Task: estimate the r2SCAN result for Ba<sub>3</sub>Pd<sub>7</sub>Pt<sub>2</sub> (R-3m, No. 166).
Answer: unscreened plasma energy of free electrons 1.86 eV, least unscreened plasma energy over polarisations 1.73 eV, lowest plasmon 23.87 eV, sunlight absorbed by an opaque piece 46 %, daylight through a 10 nm film 22 % and width of hyperbolic range 0.00 eV